## tungsten oxytrichloride (WOCl3) [#44]
r²SCAN+rVV10 results
static permittivity: 10

## lanthanum monohydride (LaH) [#131]
r²SCAN+rVV10 results
energy of formation: -0.5 eV/atom

## HgSn2S5 [P21/m]
HSE06 hybrid DFT results
calculated least direct gap: 0.97 eV

## gallium antimonate (GaSbO4) [#14]
r2SCAN meta-GGA results
mean electron mass: 0.27 m_e

## PbPtTh [#216]
HSE06 hybrid DFT results
calculated least direct gap: 0.51 eV

## AsIMg2 [#186]
r2SCAN meta-GGA results
mean electron mass: 0.48 m_e

## cesium tin fluoride (CsSnF3) [#63]
HSE06 hybrid DFT results
calculated band gap: 3.3 eV

## Li2O17Ti8 [#12]
HSE06 hybrid DFT results
calculated least direct gap: 4.65 eV